First-principles data

SnZnCuAgTe$_4$ (space group I-4), (112) facet by r2SCAN → surface energy 0.35 J/m2
MoTmO$_4$ (space group C2/c), (010) facet by r2SCAN → surface energy 0.87 J/m2